Simulation summary

Task: estimate the DFT-PBEsol result for AgZnAsSe4 (I-4).
Answer: average volume per atom 23.5 A^3/atom

Q: What does DFT-PBEsol give for ScN (P6̄m2, #187) (remark: doubtful: the cell is unstable against strain in DFT)?
A: The elastic modulus C11 is 382.6 GPa, the elastic modulus C12 is 137.5 GPa, the elastic modulus C13 is 13.30 GPa, the elastic modulus C33 is 620.4 GPa and the elastic modulus C44 is -22.16 GPa.